{"compound": "Ni5 Ru3", "space_group": "#38", "method": "RPA@PBEsol", "remark": "doubtful: it includes the strain energy of another functional's geometry", "ΔE_mix vs. P63/mmc Ru and P63/mmc Ni [meV atom⁻¹]": 125.8}